First-principles data

formula & space group & functional & volume [Å³/atom] \\
\hline
Na1 Rb5 Se3 & P-62m, #189 & PET-OMAD-S (machine-learned potential) & 40.1 \\
Ag1 Mo3 S3 & P6₃/m, #176 & DFT-LDA & 16.6 \\